Task: estimate the rev-vdW-DF2//r²SCAN+rVV10 result for the reaction O-H* + O-InMe2* → (O)2InMe* + CH4 (later ligand exchange; following O-H* + InMe3 → O-InMe2* + CH4; the grafted In is bonded to one O and one OH of the surface) on hydroxylated (111) surface of bixbyite-type In2O3, bearing 3.4 bridging OH groups per square nanometre (A = 1.78 nm² per surface cell) (remark: not checked against measurements).
Answer: reaction energy to the separated products 0.70 eV, reaction energy to infinitely separated products (best site among those sampled) 0.42 eV, reaction energy with products still adsorbed 0.54 eV and ΔE_des of the gaseous product 0.15 eV

Q: What does RPBE//r²SCAN+rVV10 give for the etch step (*Si)GeF3 + F(g) → *Si• + GeF4(g) (F• breaking the last Ge-Si back bond, from the Ge side; once the site has reacted with 2 F2; Ge in place of the reacting Si atom) on Si(100)-(2×1), with one F on each dimer atom (1.18 nm² cell) (remark: not checked against measurements; its electronic state is in doubt)?
A: The reaction energy before product desorption, relative to the separated reactants is -3.42 eV and the energy change on desorption of the gaseous product is -0.31 eV.

Task: estimate the r²SCAN+rVV10//rev-vdW-DF2 result for the reaction Ti(cyclo[CCHCHCHCH])(N(CH3)2)3* → Ti(N(CH3)2)3* + cyclo[CCHCHCHCH]* on N/Ti-terminated TiN(100) (remark: this method puts whole depositions too far uphill).
Answer: reaction energy at infinite separation of the adsorbed species 0.93 eV

Task: estimate the r²SCAN+rVV10//rev-vdW-DF2 result for the surface reaction Hf(NH2)I2_ads → Hf(NH2)I_ads + I_ads on HfN(100), Hf/N termination (remark: this method puts whole depositions too far uphill; the program warned about an electronic state).
Answer: reaction energy at infinite separation of the adsorbed species -0.08 eV

Task: estimate the r²SCAN+rVV10//rev-vdW-DF2 result for the N,N'-dimethylacetamidinate detachment step Al(N(CH3)2)2(Me-amd)(ad) → Al(N(CH3)2)2(ad) + Me-amd(ad) on the Al/Co-terminated (110) facet of CoAl (Me-amd: N,N'-dimethylacetamidinate) (remark: this method puts whole depositions too far uphill; the slab's lower magnetic state isn't used).
Answer: reaction energy at infinite separation of the adsorbed species -0.52 eV

Q: What does r²SCAN+rVV10 give for the reaction MoO2Cl2 → MoO2Cl2* (between the inhibitors) at a full inhibitor layer of bis(dimethylamino)dimethylsilane (bound by SiMe2(NMe2)2 → SiC6H17N2* + ½ H2; 1.9 per nm²) on clean Ru(0001) (A = 1.57 nm² per cell) (remark: not checked against measurements; the inhibitors move aside, over an unknown barrier)?
A: The ΔE, separated reactants → adsorbed products is -2.91 eV.

Task: estimate the r²SCAN+rVV10 result for the reaction Mo(C6H6)2 → Mo(C6H6)* + C6H6 at a full inhibitor layer of aniline (bound by aniline + OH* → C6H6N* + H2O; 4.5 per nm²), less one molecule per cell, on amorphous Al2O3 film surface with an areal OH density of 7.2/nm² (A = 1.11 nm² per cell) (remark: not checked against measurements; a structure isn't fully relaxed; one patch of a glass that a learned potential made; the slab has a lower form).
Answer: reaction energy between isolated reactants and isolated products 1.54 eV

Q: What does rev-vdW-DF2 give for CH3CH2I(ads) → CH2CH2I(ads) + H(ads) on the Ir(111) surface (remark: not checked against measurements)?
A: The reaction energy at infinite separation of the adsorbed species is -0.15 eV.